Calculated properties

Mn2Fe2Co3 (I4/mmm); DFT (r2SCAN); N(E) within ~0.2 eV of EF: 0.751 states/eV per atom; spin polarization P close to the Fermi level: -21.88 %; maximum local spin moment: 2.905 μB
Zn2BiSbO6 (R-3), point defect N_{O}, 1 in 18; DFT (PBEsol) (remark: doubtful); calculated widest DOS gap near the Fermi level EF: 1.565 eV